A neutral O vacancy (2-fold site) in MgC2O4 (space group P21/c) (28-atom cell, from the pure elements) was studied in MACE-MPA-0 (machine-learned potential), where its formation energy equals 4.9 eV.
Within r2SCAN, a neutral zinc interstitial in La-Pt-Zn compound LaPt$_{2}$Zn$_{2}$ (space group P4/mmm, No. 123) (30-atom cell, from the pure elements) is found to have a formation energy of 1.0 eV.
Within r2SCAN, a neutral Pt vacancy (4-fold site) in Ca2Pt3AgGe4 (space group P-4m2) (30-atom cell, from the pure elements) is found to have a formation energy of 1.8 eV.
Within r2SCAN+rVV10, a neutral cobalt-on-titanium antisite (12-fold site) in Ti$_{6}$CoSe$_{2}$ (titanium cobalt selenide) (space group P31m, No. 157) (27-atom cell, from the pure elements) (remark: doubtful: it includes the strain energy of another functional's geometry) is found to have a formation energy of 1.5 eV.
The neutral lithium interstitial in CsLaIn$_{2}$Br$_{6}$ (cesium lanthanum indium bromide) (space group R3, No. 146) (40-atom cell, from the pure elements) was studied in r2SCAN, where its formation energy equals 0.2 eV.
Within HSE06, a neutral missing tin atom (10-fold site) in Pd-Ni-Sn compound PdNi$_{2}$Sn$_{4}$ (space group R$\bar{3}$m, No. 166) (28-atom cell, from the pure elements) (remark: doubtful: it includes the strain energy of another functional's geometry) is found to have a formation energy of 1.5 eV.
A neutral iridium-on-copper antisite in Ir-Cu-Al compound IrCu$_{2}$Al$_{3}$ (space group P4/mmm, No. 123) (24-atom cell, from the pure elements) was studied in HSE06 (remark: doubtful: it includes the strain energy of another functional's geometry), where its formation energy equals -2.4 eV.
A neutral aluminum-on-gallium antisite (site 2 of 5) in Ga$_{7}$AlSb$_{8}$ (gallium aluminum antimonide) (space group Pmm2, No. 25) (32-atom cell, from the pure elements) was studied in PBEsol, where its formation energy equals 0.0 eV.
A neutral missing arsenic atom (next to 6 Hf) in SrHf$_{3}$As$_{4}$ (strontium hafnium arsenide) (space group P6$_{3}$/mmc, No. 194) (48-atom cell, from the pure elements) was studied in BEEF-vdW (remark: doubtful: it includes the strain energy of another functional's geometry), where its formation energy equals 2.7 eV.
A neutral missing indium atom in Ti$_{6}$In$_{2}$N (titanium indium nitride) (space group P$\bar{3}$m1, No. 164) (27-atom cell, from the pure elements) was studied in MACE-MPA-0 (machine-learned potential), where its formation energy equals 3.2 eV.
A neutral O interstitial in ZnIn2 (space group Fm-3m) (24-atom cell, Zn-rich) was studied in r2SCAN, where its formation energy equals -1.6 eV.
Within HSE06, a neutral missing silver atom (site 2 of 3) in Ag-Al compound Ag$_{5}$Al$_{3}$ (space group C2/m, No. 12) (24-atom cell, Ag-rich) (remark: doubtful: it includes the strain energy of another functional's geometry) is found to have a formation energy of 0.6 eV.
A neutral P vacancy (next to 1 Al, 2 Ga and 1 In) in InGa2Al2P5 (space group Cm) (30-atom cell, from the pure elements) was studied in MACE-MPA-0 (machine-learned potential), where its formation energy equals 2.6 eV.
A neutral scandium interstitial in Sc$_{3}$Si$_{5}$ (scandium silicide) (space group P31m, No. 157) (24-atom cell, Sc-rich) was studied in HSE06 (remark: doubtful: it includes the strain energy of another functional's geometry), where its formation energy equals 1.8 eV.
The neutral fluorine interstitial in TiV$_{2}$MoO$_{10}$ (titanium vanadium molybdenum oxide) (space group P4, No. 75) (28-atom cell, from the pure elements) was studied in PBEsol (remark: doubtful), where its formation energy equals -0.7 eV.
Within PBEsol+D3(BJ), a neutral copper-on-tellurium antisite in ZnCu$_{2}$SiSe$_{3}$Te (space group Cm, No. 8) (32-atom cell, from the pure elements) (remark: doubtful: it includes the strain energy of another functional's geometry) is found to have a formation energy of 3.0 eV.